Computed values

r2SCAN on HSE06 geometries predicts that a Cu_Si center in Si (charge 0, spin 1/2, about Cs symmetry, nucleus: Si with 4 Si at 2.36 to 2.37 Å, 4.46 Å from the atom with the most spin, mean of 2 alike) (remark: not the lowest state that a search found; not HSE06's ground state; may be spin-contaminated; sensitive to the k-mesh; rough, as it's sensitive to the k-mesh; the isotropic part lacks core polarization) has an A_iso(²⁹Si) of -13.7 MHz and an anisotropic ²⁹Si hyperfine constant b (A∥ = a + 2b) of -3.31 MHz.